Simulation summary

Q: What does PBEsol+D3(BJ) give for a neutral Au self-interstitial in KAuCl4 in P21/c (24-atom cell)?
A: The calculated largest gap near E<sub>F</sub> is 1.936 eV.

Task: estimate the HSE06 hybrid DFT result for the (010) surface of Al3AsSb2 in Imm2 (19.1 Å film).
Answer: CBM depth below vacuum 4.0 eV

Q: What does HSE06 hybrid DFT give for Sn2SiGeO8 in Immm (remark: doubtful: it includes the strain energy of another functional's geometry)?
A: The energy relative to the composition-weighted average of SnGeO<sub>4</sub> and SnSiO<sub>4</sub> in their Immm forms is -8.686 meV/atom.

Task: estimate the GGA-PBE result for a freestanding sheet of monoclinic Mo<sub>3</sub>S<sub>4</sub>Te<sub>2</sub> in Cm (number of layers: 1) (remark: doubtful).
Answer: ionization energy 4.7 eV

Measurements on CaTiO3 (Pnma) find a bulk modulus of 176 GPa.
Task: estimate the r2SCAN meta-GGA result for cubic perovskite CaTiO<sub>3</sub>.
Answer: bulk modulus B<sub>0</sub> 195 GPa

Task: estimate the PBE+D3(BJ) result for a neutral vacancy on the selenium sublattice (V<sub>Se</sub>) (next to 3 Ti) in trigonal TiPtSe<sub>4</sub> in P-3m1 (24 atoms per supercell).
Answer: DOS near E<sub>F</sub> (about ±0.4 eV) 0.451 states/eV per atom

Task: estimate the r2SCAN meta-GGA result for the (11-20) surface plane of rhombohedral perovskite BiAlO<sub>3</sub> (8.1 Å thin film).
Answer: CBM depth below vacuum 2.1 eV

Q: What does GLLB-SC give for Mg3Zn2CdTe6 in P31m?
A: The hole effective mass m<sub>h</sub>* harmonically averaged over directions is 0.347 m₀.

Q: What does r2SCAN meta-GGA give for a neutral H interstitial in HfSiC2 in P63mc (under +0.8% of biaxial strain in the (0001) plane (on the ordered crystal's own axes), 32-atom cell) (remark: doubtful)?
A: The total spin moment m<sub>s</sub> of the cell is 0.375 Bohr magnetons and the highest spin magnetic moment among all atomic sites is 0.011 Bohr magnetons.

Task: estimate the rev-vdW-DF2 result for a sheet of CrSbS3 in P3m1 (2 layers) (remark: doubtful).
Answer: vacuum work function 5.2 eV

Task: estimate the GGA-PBEsol result for the (10-10) surface plane of rhombohedral CoAg in R-3m (4.6 Å thin film).
Answer: vacuum work function 4.6 eV

Q: What does rVV10 give for Re substituting for Ta in Hf3TaSe7Te in P3m1 (1 in 4)?
A: The DOS near E<sub>F</sub> (about ±0.4 eV) is 0.222 states/eV per atom.

Q: What does r2SCAN meta-GGA give for a substitutional palladium impurity at the nickel site (Pd<sub>Ni</sub>) in rhombohedral Al<sub>3</sub>Ni<sub>2</sub> in R-3m (Pd doping level: 25%)?
A: The DOS near E<sub>F</sub> (about ±0.4 eV) is 0.574 states/eV per atom.

Task: estimate the optB88-vdW result for Bi substituting for Sn in SnWTe4 in P-6m2 (1 in 4) (remark: doubtful: it includes the strain energy of another functional's geometry).
Answer: ΔE<sub>sub</sub> 0.1 eV

Q: What does SCAN give for the (010) surface plane of monoclinic Ga<sub>3</sub>AlAs<sub>4</sub> in Cm (4.1 Å thin film)?
A: The ionization energy is 5.8 eV.

Q: What does GGA-PBEsol give for a substitutional tantalum impurity at the niobium site (Ta<sub>Nb</sub>) (site 1 of 2) in hexagonal Nb<sub>2</sub>VN<sub>3</sub> in P-6m2 (Ta doping level: 25%)?
A: The DOS near E<sub>F</sub> (about ±0.4 eV) is 0.193 states/eV per atom.